Formula, Symmetry, Theory, Result
MnTaTi₃, C2/m, DFT-r2SCAN, states at the Fermi level 0.97 per eV per atom
TaHfY₂N₄, P2/m, DFT-r2SCAN, permittivity at 633 nm (ε1) -9.4; permittivity at 633 nm (ε2) 3.6
WRh2, Pnma, DFT-r2SCAN, permittivity at 633 nm (ε1) 9.6; permittivity at 633 nm (ε2) 40
Al₉Au₂Sr₃, Immm, DFT-r2SCAN, unscreened plasma energy of free electrons 4.05 eV; least unscreened plasma energy over polarisations 3.42 eV; lowest plasmon 13.43 eV; plasmonic quality −ε1/ε2 at 633 nm 0.08; sunlight absorbed by an opaque piece 38 %; daylight through a 10 nm film 19 %
monoclinic dimethylarsinic acid (C₂H₇AsO₂), -, r2SCAN+rVV10, field gradient Vzz (As) 13.0 ×10²¹ V/m²; field gradient's asymmetry (As) 0.63; quadrupole coupling size (As) 97.5 MHz; highest NQR line (As) 51.9 MHz
Mg2NiAu, P4/mmm, DFT-r2SCAN, plasma frequency 5.92 eV; rms Fermi velocity 7.40 ×10⁵ m/s; resistivity times mean free path 11.6 ×10⁻¹⁶ Ω m²; lowest plasma frequency 5.90 eV; highest plasma frequency 5.93 eV; resistivity times mean free path along best axis 11.5 ×10⁻¹⁶ Ω m²
Sn₂Cs₂SeS₂, C2/m, r2SCAN+rVV10, energy above hull 59 meV/atom; cohesive energy 3.41 eV/atom; density 4.65 g/cm³; formation energy with spin-orbit coupling -0.930 eV/atom
Ag₃As₁₁, Cm, r2SCAN+rVV10, elastic constant (C44) 24.6 GPa; elastic constant (C55) 19.7 GPa; elastic constant (C66) 18.4 GPa; elastic constant (C15) 3.6 GPa; elastic constant (C25) -0.4 GPa; elastic constant (C35) -0.9 GPa
LaPd2Au10, Fmmm, DFT-r2SCAN, states at the Fermi level 0.33 per eV per atom
PdSnB₂O₆, P1̄, DFT-r2SCAN, calculated band gap 1.37 eV
FeNi15Zn4, P4/mmm, DFT-r2SCAN, nearest neighbours (Fe–Ni) 2.47 Å; nearest neighbours (Ni–Ni) 2.47 Å; nearest neighbours (Ni–Zn) 2.49 Å
Ir₆Sr₅O₁₈, Im3̄, DFT-r2SCAN, mean Bader basin volume (Sr) 19.3 Å³; mean Bader basin volume (Ir) 11.6 Å³; mean Bader basin volume (O) 13.1 Å³